Simulation summary

r2SCAN+rVV10 gives Au2BaSiTe4 in I222 a B/G ratio of 2.91, a longitudinal acoustic velocity of 2.46 km/s, a transverse speed of sound of 1.19 km/s, a Debye velocity of 1.34 km/s, a TD of 125 K and a minimum lattice thermal conductivity of 0.27 W/mK.

r2SCAN+rVV10 gives Y6PtTe2 in P-62m (remark: metallic, and in good metals electrons carry most of the heat) a B/G ratio of 2.03, a longitudinal acoustic velocity of 4.03 km/s, a transverse speed of sound of 2.20 km/s, a Debye velocity of 2.45 km/s, a TD of 244 K and a minimum lattice thermal conductivity of 0.52 W/mK.

DFT (r2SCAN) predicts that CsHSi2O5 in Pnma has a B/G ratio of 2.17, a longitudinal acoustic velocity of 3.92 km/s, a transverse speed of sound of 2.09 km/s, a Debye velocity of 2.34 km/s, a TD of 278 K and a minimum lattice thermal conductivity of 0.72 W/mK.

r2SCAN+rVV10 predicts that Ga2Ba5Se8 in Cmce has a B/G ratio of 1.78, a longitudinal acoustic velocity of 3.46 km/s, a transverse speed of sound of 1.96 km/s, a Debye velocity of 2.18 km/s, a TD of 209 K and a minimum lattice thermal conductivity of 0.43 W/mK.

DFT (r2SCAN) predicts that Zn3AuRh2Y3 in P-62m (remark: metallic, and in good metals electrons carry most of the heat) has a B/G ratio of 2.83, a longitudinal acoustic velocity of 4.25 km/s, a transverse speed of sound of 2.08 km/s, a Debye velocity of 2.34 km/s, a TD of 260 K and a minimum lattice thermal conductivity of 0.65 W/mK.

DFT (r2SCAN) gives scheelite-type yttrium arsenate a B/G ratio of 2.08, a longitudinal acoustic velocity of 6.95 km/s, a transverse speed of sound of 3.77 km/s, a Debye velocity of 4.20 km/s, a TD of 552 K and a minimum lattice thermal conductivity of 1.6 W/mK.

DFT (r2SCAN) predicts that Zr4AgIn3 in I4/mmm (remark: metallic, and in good metals electrons carry most of the heat) has a B/G ratio of 2.61, a longitudinal acoustic velocity of 4.43 km/s, a transverse speed of sound of 2.23 km/s, a Debye velocity of 2.50 km/s, a TD of 269 K and a minimum lattice thermal conductivity of 0.64 W/mK.

DFT (r2SCAN) predicts that Al2AuPd8 in C2/m (remark: metallic, and in good metals electrons carry most of the heat) has a B/G ratio of 3.44, a longitudinal acoustic velocity of 4.61 km/s, a transverse speed of sound of 2.11 km/s, a Debye velocity of 2.38 km/s, a TD of 288 K and a minimum lattice thermal conductivity of 0.81 W/mK.

DFT (r2SCAN) predicts that ZnPd5Ta in P4/mmm (remark: metallic, and in good metals electrons carry most of the heat) has a B/G ratio of 2.26, a longitudinal acoustic velocity of 4.80 km/s, a transverse speed of sound of 2.53 km/s, a Debye velocity of 2.83 km/s, a TD of 337 K and a minimum lattice thermal conductivity of 0.88 W/mK.

r2SCAN+rVV10 gives RhK3Cl6 in P2_1/c a B/G ratio of 2.07, a longitudinal acoustic velocity of 3.76 km/s, a transverse speed of sound of 2.04 km/s, a Debye velocity of 2.28 km/s, a TD of 230 K and a minimum lattice thermal conductivity of 0.50 W/mK.

DFT (r2SCAN) predicts that Sc3MgO in Pm (remark: metallic, and in good metals electrons carry most of the heat) has a B/G ratio of 1.85, a longitudinal acoustic velocity of 6.08 km/s, a transverse speed of sound of 3.40 km/s, a Debye velocity of 3.79 km/s, a TD of 416 K and a minimum lattice thermal conductivity of 0.98 W/mK.

DFT (r2SCAN) gives CaSc4In5 in P4/mmm (remark: metallic, and in good metals electrons carry most of the heat) a B/G ratio of 2.54, a longitudinal acoustic velocity of 4.09 km/s, a transverse speed of sound of 2.08 km/s, a Debye velocity of 2.33 km/s, a TD of 242 K and a minimum lattice thermal conductivity of 0.56 W/mK.

r2SCAN+rVV10 predicts that Ca6Sn2NS in Fm-3m (remark: metallic, and in good metals electrons carry most of the heat) has a B/G ratio of 1.52, a longitudinal acoustic velocity of 5.36 km/s, a transverse speed of sound of 3.18 km/s, a Debye velocity of 3.52 km/s, a TD of 354 K and a minimum lattice thermal conductivity of 0.74 W/mK.

r2SCAN+rVV10 gives C11H9FN2O2 in P-1 a B/G ratio of 2.17, a longitudinal acoustic velocity of 4.03 km/s, a transverse speed of sound of 2.15 km/s, a Debye velocity of 2.40 km/s, a TD of 341 K and a minimum lattice thermal conductivity of 1.0 W/mK.

DFT (r2SCAN) predicts that Sr2CaP2O8 in R-3m has a B/G ratio of 1.99, a longitudinal acoustic velocity of 6.37 km/s, a transverse speed of sound of 3.49 km/s, a Debye velocity of 3.89 km/s, a TD of 501 K and a minimum lattice thermal conductivity of 1.4 W/mK.

r2SCAN+U gives Sr4CoNbO8 in Cmmm a B/G ratio of 1.69, a longitudinal acoustic velocity of 6.71 km/s, a transverse speed of sound of 3.86 km/s, a Debye velocity of 4.28 km/s, a TD of 537 K and a minimum lattice thermal conductivity of 1.4 W/mK.

r2SCAN+rVV10 gives KLiN2H4 in Pnma a B/G ratio of 1.82, a longitudinal acoustic velocity of 5.21 km/s, a transverse speed of sound of 2.93 km/s, a Debye velocity of 3.26 km/s, a TD of 460 K and a minimum lattice thermal conductivity of 1.4 W/mK.

DFT (r2SCAN) gives MgCaOS in Pca2_1 a B/G ratio of 1.79, a longitudinal acoustic velocity of 7.15 km/s, a transverse speed of sound of 4.04 km/s, a Debye velocity of 4.50 km/s, a TD of 511 K and a minimum lattice thermal conductivity of 1.2 W/mK.

DFT (r2SCAN) predicts that Y5SeS5 in C2/m (remark: metallic, and in good metals electrons carry most of the heat) has a B/G ratio of 1.68, a longitudinal acoustic velocity of 5.64 km/s, a transverse speed of sound of 3.25 km/s, a Debye velocity of 3.61 km/s, a TD of 375 K and a minimum lattice thermal conductivity of 0.82 W/mK.

DFT (r2SCAN) predicts that AlCoHf in P-62m (remark: metallic, and in good metals electrons carry most of the heat) has a B/G ratio of 1.91, a longitudinal acoustic velocity of 5.15 km/s, a transverse speed of sound of 2.86 km/s, a Debye velocity of 3.19 km/s, a TD of 382 K and a minimum lattice thermal conductivity of 0.98 W/mK.

DFT (r2SCAN) gives LaAgOS in P4bm a B/G ratio of 2.91, a longitudinal acoustic velocity of 4.14 km/s, a transverse speed of sound of 2.01 km/s, a Debye velocity of 2.26 km/s, a TD of 252 K and a minimum lattice thermal conductivity of 0.64 W/mK.

r2SCAN+rVV10 gives Bi4Ag3SrBa2 in P-4m2 (remark: metallic, and in good metals electrons carry most of the heat) a B/G ratio of 2.56, a longitudinal acoustic velocity of 2.90 km/s, a transverse speed of sound of 1.47 km/s, a Debye velocity of 1.65 km/s, a TD of 155 K and a minimum lattice thermal conductivity of 0.32 W/mK.

DFT (r2SCAN) gives Ru6V5Ge in P2/m (remark: metallic, and in good metals electrons carry most of the heat) a B/G ratio of 2.43, a longitudinal acoustic velocity of 6.46 km/s, a transverse speed of sound of 3.33 km/s, a Debye velocity of 3.73 km/s, a TD of 467 K and a minimum lattice thermal conductivity of 1.3 W/mK.

DFT (r2SCAN) predicts that AlAgMgLa in F-43m (remark: metallic, and in good metals electrons carry most of the heat) has a B/G ratio of 2.36, a longitudinal acoustic velocity of 4.14 km/s, a transverse speed of sound of 2.15 km/s, a Debye velocity of 2.41 km/s, a TD of 251 K and a minimum lattice thermal conductivity of 0.57 W/mK.

r2SCAN+rVV10 gives C15H14O3 in Pc a B/G ratio of 2.38, a longitudinal acoustic velocity of 4.01 km/s, a transverse speed of sound of 2.08 km/s, a Debye velocity of 2.33 km/s, a TD of 336 K and a minimum lattice thermal conductivity of 1.1 W/mK.

DFT (r2SCAN) gives Cu6InO8Cl in Fm-3m (remark: metallic, and in good metals electrons carry most of the heat) a B/G ratio of 3.05, a longitudinal acoustic velocity of 6.38 km/s, a transverse speed of sound of 3.05 km/s, a Debye velocity of 3.43 km/s, a TD of 448 K and a minimum lattice thermal conductivity of 1.3 W/mK.

DFT (r2SCAN) gives Au6Mg8Sc in R-3 (remark: metallic, and in good metals electrons carry most of the heat) a B/G ratio of 2.41, a longitudinal acoustic velocity of 3.88 km/s, a transverse speed of sound of 2.00 km/s, a Debye velocity of 2.24 km/s, a TD of 245 K and a minimum lattice thermal conductivity of 0.59 W/mK.

DFT (r2SCAN) gives Tl2P2S6 in Immm a B/G ratio of 1.73, a longitudinal acoustic velocity of 2.56 km/s, a transverse speed of sound of 1.46 km/s, a Debye velocity of 1.62 km/s, a TD of 164 K and a minimum lattice thermal conductivity of 0.35 W/mK.

DFT (r2SCAN) predicts that V5Mo4Cr in P4/mmm (remark: metallic, and in good metals electrons carry most of the heat) has a B/G ratio of 3.10, a longitudinal acoustic velocity of 5.94 km/s, a transverse speed of sound of 2.82 km/s, a Debye velocity of 3.17 km/s, a TD of 392 K and a minimum lattice thermal conductivity of 1.1 W/mK.

DFT (r2SCAN) predicts that In8ZnSr2 in P4/mmm (remark: metallic, and in good metals electrons carry most of the heat) has a B/G ratio of 2.16, a longitudinal acoustic velocity of 3.12 km/s, a transverse speed of sound of 1.67 km/s, a Debye velocity of 1.86 km/s, a TD of 185 K and a minimum lattice thermal conductivity of 0.40 W/mK.

DFT (r2SCAN) gives ZnNi3La2 in Fmmm (remark: metallic, and in good metals electrons carry most of the heat) a B/G ratio of 7.30, a longitudinal acoustic velocity of 3.67 km/s, a transverse speed of sound of 1.25 km/s, a Debye velocity of 1.42 km/s, a TD of 156 K and a minimum lattice thermal conductivity of 0.47 W/mK.

r2SCAN+rVV10 gives C6H16Cl2GeP2 in C2/c a B/G ratio of 1.97, a longitudinal acoustic velocity of 3.62 km/s, a transverse speed of sound of 1.99 km/s, a Debye velocity of 2.22 km/s, a TD of 302 K and a minimum lattice thermal conductivity of 0.88 W/mK.